Computed values

Q: What does hybrid DFT (HSE06) give for N on O's site next to Sc on Hf's site in HfZrO4 in Pc (polar orthorhombic phase, Hf and Zr in alternate (001) planes, charge +3, spin 1/2, on the O site with 2 Hf and 1 Zr at a mean 2.11 Å, about C1 symmetry, nucleus: O with 2 Hf at 2.12 to 2.21 Å and 2 Zr at 2.14 to 2.30 Å, 2.53 Å from the atom with the most spin)?
A: The ¹⁷O isotropic hyperfine coupling constant is -5.53 MHz, the anisotropic part b of the ¹⁷O hyperfine interaction (A∥ = a_iso + 2b) is -3.25 MHz, the oxygen-17 quadrupole coupling constant (QCC) is -1.33 MHz, the η_EFG is 0.18, the N↑ − N↓ in the atom's Voronoi cell is 0.018 electrons and the Ns↑ − Ns↓ in the atom's PAW sphere is 0.001 electrons.

Q: What does PBEsol on HSE06 geometries give for the complex formed by substitutional titanium on the zirconium site and substitutional magnesium on the zirconium site in monoclinic ZrO2 (charge -1, spin 1/2, about C1 symmetry, nucleus: O with 1 Mg at 2.17 Å and 2 Zr at 2.21 to 2.26 Å, with the most spin) (remark: this charge is never the stable one)?
A: The ¹⁷O isotropic hyperfine coupling constant is -21.4 MHz, the anisotropic part b of the ¹⁷O hyperfine interaction (A∥ = a_iso + 2b) is -90.5 MHz, the oxygen-17 quadrupole coupling constant (QCC) is -9.96 MHz and the N↑ − N↓ in the atom's Voronoi cell is 0.624 electrons.

Q: What does PBEsol on HSE06 geometries give for the complex formed by substitutional niobium on the hafnium site and substitutional carbon on the oxygen site in monoclinic HfO2 in P21/c (charge -2, spin 1/2, on the O site with 4 Hf at a mean 2.20 Å, about C1 symmetry, nucleus: O with 3 Hf at 2.12 to 2.14 Å and 1 Nb at 2.36 Å, 2.36 Å from the atom with the most spin)?
A: The ¹⁷O isotropic hyperfine coupling constant is -4.71 MHz, the anisotropic part b of the ¹⁷O hyperfine interaction (A∥ = a_iso + 2b) is -1.76 MHz, the oxygen-17 quadrupole coupling constant (QCC) is -0.63 MHz and the N↑ − N↓ in the atom's Voronoi cell is 0.017 electrons.

Q: What does DD-PBE0 on HSE06 geometries give for Ga on Al's site next to a vacancy of Al in alpha-Al2O3 in R-3c (charge 0, spin 3/2, about C1 symmetry, nucleus: O with 4 Al at 1.86 to 2.07 Å, 5.56 Å from the atom with the most spin) (remark: a state with opposed spins is lower; the ground state is unsure)?
A: The ¹⁷O isotropic hyperfine coupling constant is -12.8 MHz, the anisotropic part b of the ¹⁷O hyperfine interaction (A∥ = a_iso + 2b) is -8.01 MHz, the oxygen-17 quadrupole coupling constant (QCC) is 3.40 MHz and the N↑ − N↓ in the atom's Voronoi cell is 0.136 electrons.